Computed values

According to r²SCAN, neutral interstitial Ag in tetragonal Au9AgIn2 in #123 (periodic cell with 24 atoms) (remark: doubtful) has a D(E) averaged from about 0.4 eV below to about 0.4 eV above E_F of 0.287 states/eV per atom. According to PBEsol+U, rhombohedral Sr2MgV2O8 in #166 (remark: doubtful: it includes the strain energy of another functional's geometry) has a mixing enthalpy with respect to R-3m Sr3V2O8 and R-3m Mg3V2O8 of 89.31 meV/atom. At the mBEEF level, monoclinic Ru3Pt2Ag (010) in #8 (t_film = 5.4 Å) (remark: doubtful: it includes the strain energy of another functional's geometry) shows a surface energy σ of 2.05 J/m^2. At the HSE level, Pt3Cu4 in R3m shows a theoretical band gap of 0.00 eV.